DFT results

Task: estimate the HSE06 result for BaPb4Te4S (Immm, no. 71).
Answer: avg. distance from S to its 6 NNs 3.158 angstrom

Task: estimate the r²SCAN result for Sc3AlGe2Se2 (I4/mmm, no. 139).
Answer: E_form -1.07 eV atom⁻¹

Q: What does vdW-DF-cx give for a (10-10) thin film of Mg3Sc3Pd2Au (about 12 Å thick (on the ordered crystal's own axes), with In for the outermost Mg)?
A: The WF is 3.37 eV.

Task: estimate the BEEF-vdW result for an Al dopant on a Zn site (7-fold site) in La2Zn6Ge3 (P-62m, no. 189) (1 in 18).
Answer: DOS near EF (about ±0.4 eV) 0.255 states/eV per atom

Q: What does HSE06 give for a (110) thin film of Sc2FePt (about 11 Å thick, with Ru for the outermost Fe) (remark: doubtful)?
A: The DOS near EF (about ±0.2 eV) is 0.551 states/eV per atom.

Q: What does r²SCAN+D3(BJ) give for Ge substituting for Nb in fergusonite LaNbO4 (C2/c) (1 in 4)?
A: The energy of substitution is 6.34 eV.

Q: What does HSEsol give for a Mo dopant on a vanadium site in TaVPd6 (P4/mmm, no. 123) (1 in 4) (remark: doubtful: the average over energy may be far from the value at the Fermi level itself, and can even change the other way)?
A: The electron spin polarization in an energy window around EF is 69.35 %.

Q: What does r²SCAN give for a (10-11)-oriented Sc4HfN4 surface (R-3m, no. 166) (11.0 Å film)?
A: The surface energy is 2.37 J/m².

Task: estimate the r²SCAN result for neutral antisite Sc on the Al sublattice (site 2 of 2) in YScAl2N4 (P2/m, no. 10) (32-atom cell).
Answer: average outward movement of the atoms coordinating the defect site 0.075 angstrom and greatest distance moved by any host atom 0.082 angstrom

Task: estimate the MGGAC result for a 2D sheet of Mo2SSe2Te (C2/m, no. 12) (2 layers).
Answer: ionization potential 6.13 eV

Q: What does HSE06 give for Fe2PtPdNi2 (P4/mmm) (remark: doubtful: it includes the strain energy of another functional's geometry)?
A: The E_form is -0.23 eV atom⁻¹.

Task: estimate the r²SCAN result for neutral F at an interstitial site in BaOsFeO6 (P312, no. 149) (27-atom cell) (remark: doubtful).
Answer: maximum local spin moment 2.895 μB